Computed values

When Al$_4$GaAu$_3$La$_2$ (P-4m2) is calculated with PBEsol + spin-orbit coupling, the dimensionless electron–phonon coupling (EPC) strength λ is 0.38, the proportion of the total e-ph coupling strength λ carried by the three lowest-lying branches is 27 %, the T$_c$ is 0.13 K, the anisotropic superconducting transition temperature is 0.13 K, the superconducting transition temperature from the McMillan formula is 0.16 K and the T$_c$^AD is 0.16 K.

When Zr$_3$O (R32) is calculated with r2SCAN meta-GGA, the dimensionless electron–phonon coupling (EPC) strength λ is 0.24, the proportion of the total e-ph coupling strength λ carried by the three lowest-lying branches is 17 %, the T$_c$ is 0.00 K, the anisotropic superconducting transition temperature is 0.00 K, the renormalized Sommerfeld coefficient γ$_0$(1 + λ$_{ep}$) is 3.9 mJ/(K² mol of formula units) and the DOS at E$_F$ summed over both spin channels is 0.34 per eV per atom.

When YPtIn (P-62m) is calculated with PBEsol + spin-orbit coupling, the dimensionless electron–phonon coupling (EPC) strength λ is 0.51, the proportion of the total e-ph coupling strength λ carried by the three lowest-lying branches is 21 %, the T$_c$ is 1.0 K, the anisotropic superconducting transition temperature is 1.2 K, the superconducting transition temperature from the McMillan formula is 1.1 K and the T$_c$^AD is 1.2 K.

We ran PBEsol + spin-orbit coupling on Al$_4$IrY$_2$Ge$_2$ (I4/mmm) and found that its dimensionless electron–phonon coupling (EPC) strength λ is 0.17, its proportion of the total e-ph coupling strength λ carried by the three lowest-lying branches is 18 %, its T$_c$ is 0.00 K, its anisotropic superconducting transition temperature is 0.00 K, its renormalized Sommerfeld coefficient γ$_0$(1 + λ$_{ep}$) is 4.8 mJ/(K² mol of formula units) and its DOS at E$_F$ summed over both spin channels is 0.19 per eV per atom.

We ran PBEsol + spin-orbit coupling on SnRh (P2$_1$3) and found that its dimensionless electron–phonon coupling (EPC) strength λ is 0.14, its proportion of the total e-ph coupling strength λ carried by the three lowest-lying branches is 18 %, its T$_c$ is 0.00 K, its anisotropic superconducting transition temperature is 0.00 K, its renormalized Sommerfeld coefficient γ$_0$(1 + λ$_{ep}$) is 1.3 mJ/(K² mol of formula units) and its DOS at E$_F$ summed over both spin channels is 0.24 per eV per atom.

When SnHf$_2$C MAX phase (P6$_3$/mmc) is calculated with r2SCAN meta-GGA, the dimensionless electron–phonon coupling (EPC) strength λ is 0.41, the proportion of the total e-ph coupling strength λ carried by the three lowest-lying branches is 20 %, the T$_c$ is 0.42 K, the anisotropic superconducting transition temperature is 0.69 K, the superconducting transition temperature from the McMillan formula is 0.48 K and the T$_c$^AD is 0.49 K.

We ran r2SCAN meta-GGA on InRhCa (Pnma) and found that its dimensionless electron–phonon coupling (EPC) strength λ is 0.32, its proportion of the total e-ph coupling strength λ carried by the three lowest-lying branches is 24 %, its T$_c$ is 0.00 K, its anisotropic superconducting transition temperature is 0.00 K, its renormalized Sommerfeld coefficient γ$_0$(1 + λ$_{ep}$) is 4.9 mJ/(K² mol of formula units) and its DOS at E$_F$ summed over both spin channels is 0.52 per eV per atom.

When GaCu$_2$Sr (R-3m) is calculated with r2SCAN meta-GGA, the dimensionless electron–phonon coupling (EPC) strength λ is 0.45, the proportion of the total e-ph coupling strength λ carried by the three lowest-lying branches is 64 %, the T$_c$ is 0.41 K, the anisotropic superconducting transition temperature is 0.62 K, the superconducting transition temperature from the McMillan formula is 0.47 K and the T$_c$^AD is 0.47 K.

When Zn$_5$Rh$_7$B$_3$ (Pmma) is calculated with DFT (PBEsol), the dimensionless electron–phonon coupling (EPC) strength λ is 0.21, the proportion of the total e-ph coupling strength λ carried by the three lowest-lying branches is 10 %, the T$_c$ is 0.00 K, the anisotropic superconducting transition temperature is 0.00 K, the renormalized Sommerfeld coefficient γ$_0$(1 + λ$_{ep}$) is 13 mJ/(K² mol of formula units) and the DOS at E$_F$ summed over both spin channels is 0.30 per eV per atom.

When AuPtPdTi (I-4m2) is calculated with r2SCAN meta-GGA, the dimensionless electron–phonon coupling (EPC) strength λ is 0.16, the proportion of the total e-ph coupling strength λ carried by the three lowest-lying branches is 26 %, the T$_c$ is 0.00 K, the anisotropic superconducting transition temperature is 0.00 K, the renormalized Sommerfeld coefficient γ$_0$(1 + λ$_{ep}$) is 4.0 mJ/(K² mol of formula units) and the DOS at E$_F$ summed over both spin channels is 0.37 per eV per atom.

When Pd$_5$MgP (P4/mmm) is calculated with r2SCAN meta-GGA, the dimensionless electron–phonon coupling (EPC) strength λ is 0.18, the proportion of the total e-ph coupling strength λ carried by the three lowest-lying branches is 32 %, the T$_c$ is 0.00 K, the anisotropic superconducting transition temperature is 0.00 K, the renormalized Sommerfeld coefficient γ$_0$(1 + λ$_{ep}$) is 4.9 mJ/(K² mol of formula units) and the DOS at E$_F$ summed over both spin channels is 0.25 per eV per atom.

We ran PBEsol + spin-orbit coupling on Sb$_2$Te (Cmcm) and found that its dimensionless electron–phonon coupling (EPC) strength λ is 0.87, its proportion of the total e-ph coupling strength λ carried by the three lowest-lying branches is 25 %, its T$_c$ is 4.3 K, its anisotropic superconducting transition temperature is 4.4 K, its superconducting transition temperature from the McMillan formula is 4.5 K and its T$_c$^AD is 4.7 K.